Calculated properties

Calculations on CdS in P63mc (WZ, [2-1-10] tension, other σ_ij = 0) with r²SCAN (remark: not checked against measurements) yield a nominal tensile strain at the stress maximum of 19.1 %.